First-principles data

Crystal, Symmetry, System, Functional, Result
RbLiBr2, "Immm, no. 71", external pressure of 1.5 GPa, r²SCAN+D3(BJ)-ATM, lowest ω_opt(Γ) (< 0 if imaginary) 40.92 cm⁻¹; one-third of the trace of the high-frequency dielectric tensor 2.732; isotropically averaged refractive index n(λ → ∞) 1.653
Cs2Cd2OSe2, "C2/m, no. 12", -, r²SCAN+D3(BJ), one-third of the trace of the high-frequency dielectric tensor 4.612; isotropically averaged refractive index n(λ → ∞) 2.148